First-principles data

Calculations on NbV5 (Cmmm, no. 65) with PET-OMAD-S (machine-learned potential) yield an average volume per atom of 14 Å3/atom.